First-principles data

Formula	Space group	System	Functional	Remark	Result	measured
triclinic Na2InSbI5Br	P1	-	PBEsol	-	longitudinal wave speed cL in a polycrystal 2.217 km/s; transverse elastic wave velocity in the polycrystal 1.050 km/s; elastic Debye temperature θD 104.2 K	-
hexagonal Sc3Ru3Ge2Si	P-62m	-	MACE-MPA-0 (machine-learned potential)	-	lowest optical-branch frequency at the BZ center (negative for an imaginary mode) 115.6 1/cm	-
hexagonal La2CdCuSi2	P-6m2	-	MACE-MPA-0 (machine-learned potential)	-	G_Hill 40.31 GPa; Young's modulus E in the Hill approximation 100.4 GPa; single-crystal elastic constant C11 141.4 GPa; single-crystal elastic constant C12 45.90 GPa; single-crystal elastic constant C13 42.58 GPa; single-crystal elastic constant C33 74.62 GPa	-
orthorhombic TaWTi2Si4	Pmm2	-	PBEsol	-	B0 177 GPa	-
trigonal SnGeCO6	P312	-	HSE06	-	lowest optical-branch frequency at the BZ center (negative for an imaginary mode) -517.1 1/cm	-
rhombohedral ordered Sr0.5Ca1.5P	R-3m	-	r2SCAN+D3(BJ)	-	atomic volume 36 Å³ per atom	-
cubic Zr6GaSb	Pm-3	-	WC	-	calculated energy gap 0.0 eV	-
tetragonal YZrTaO6	P42nm	-	HSE06+BSE	-	binding energy of the first direct exciton 0.537 eV; refractive index at 589 nm including excitonic effects 2.228	-
trigonal ordered Hf0.5Ti0.5SnC2	P3m1	-3% (11-20) biaxial strain, out-of-plane dimension fixed	r2SCAN	without LO-TO splitting	highest optical phonon frequency at Γ 787 1/cm	-
In4NP3	R3m	-	r2SCAN+D3(BJ)-ATM	-	E_form -0.2 eV atom⁻¹	-
rhombohedral GaSnO2	R-3m	-	HISS+SOC	-	density of states within about 0.2 eV of the Fermi energy 0.091 states/eV per atom	-
Pd3In	Pm-3m	+0.75% biaxial strain in the (111) plane	LDA	-	density of states within about 0.2 eV of the Fermi energy 0.814 states/eV per atom; average vF 3.565 10⁵ m/s; energy relative to the unstrained structure 1.615 meV/atom; average in-plane normal stress (+ tensile, − compressive) 2.209 GPa	-
PbClBr	P4/nmm	-	PBEsol	without LO-TO splitting	highest optical phonon frequency at Γ 171 1/cm	-
Cu2ScAlSe4	I-42m	+1.5% biaxial strain in the (001) plane, other dimensions held	PBEsol	without LO-TO splitting	highest optical phonon frequency at Γ 332 1/cm	-
monoclinic WO3	P21/c	under an applied pressure of 5 GPa	HISS+SOC	-	calculated minimum vertical band gap 3.908 eV	WO3 (P21/c) at ambient pressure: smallest direct gap 3.5 eV (direct optical gap, photoelectrochemical)
orthorhombic CsRbAuBi	Ama2	-	HSE06	-	calculated minimum vertical band gap 1.336 eV	-